| Compound | Case | Theory | Remark | Hafnium 4f7/2 core-electron binding energy shift (ΔCEBE) from the same level in the substrate [eV] |
|---|---|---|---|---|
| amorphous HfO2 with a surface OH density of 6.7 nm⁻² | surface Hf atom (bonded to 6 O, and to O of the adsorbate; 1.5 Å below the adsorbate-free surface's top heavy atom) beside intact adsorbed HCHO, surface coverage 0.84 nm⁻² | PBEsol ΔSCF on r2SCAN+rVV10 geometries | its lab check passed, but had no case like this; one small patch, and a learned potential made the glass; at best metastable, as a reacted form is lower; a bond of the surface opens; less sure for a transition metal in a compound | 0.82 |